Computed values

Task: estimate the r²SCAN result for the Ni-Ir compound Ni2Ir (No. 164).
Answer: interband contribution to ε_2 at 0.5 eV 85, interband contribution to ε_2 at 0.75 eV 59, interband contribution to ε_2 at 1 eV 47, interband contribution to ε_2 at 1.25 eV 43, interband contribution to ε_2 at 1.5 eV 40 and interband contribution to ε_2 at 2 eV 27